Cs2LiAgBrCl3 (Pmm2) / MACE-MPA-0 (machine-learned potential) (remark: doubtful: the cell and its end members may not have kept one structure) / energy of mixing from Cs2LiAgBr4 and Cs2LiAgCl4 in the P4mm structure 3.027 meV/atom